Calculated properties

According to scalar-relativistic r2SCAN, an isolated system of one neutral osmium atom and one neutral mercury atom (lab energies for Hg on stationary Os, classical scattering off the repulsive wall of the lowest electronic state found) (remark: not checked against measurements) has a nuclear stopping cross-section S_n(E) at E = 205 eV of 596 eV Å², a nuclear stopping cross-section S_n(E) at E = 616 eV of 1180 eV Å², a nuclear stopping cross-section S_n(E) at E = 2054 eV of 2350 eV Å² and a nuclear stopping cross-section S_n(E) at E = 6163 eV of 4120 eV Å².